DFT results

* silylation channel of the gas-phase GeCl4 + Si2H6 reaction leading to GeCl3SiH3 + SiH3Cl: PW6B95-D3(BJ)//ωB97X-D3(BJ) (remark: not checked against measurements) singlet TS enthalpy relative to isolated reactants (T = 298 K) 200.3 kJ/mol
* amorphous Al2O3 with 7.2 OH/nm², reaction phenol → OPh* + H* (by O-H scission), lateral cell area 1.11 nm², under 10 Pa of gas: transition-state theory on ωB97M-V//r2SCAN+rVV10 (remark: r2SCAN+rVV10 missed its lab check on sticking probabilities; a lower path may exist; includes a surface proton's move; one patch of a glass that a learned potential made; the product can fall back, so it assumes a further step that takes 1 s; the slab has a lower form; with estimated vibrations) log10 of the net rate per site in s⁻¹ at 150 °C, for this reaction in the absence of competing ones -0.6, log10 of the net rate per site in s⁻¹ at 250 °C, for this reaction in the absence of competing ones -2.6, log10 of the net rate per site in s⁻¹ at 350 °C, for this reaction in the absence of competing ones -4.5, log10 of the net rate per site in s⁻¹ at 450 °C, for this reaction in the absence of competing ones -5.8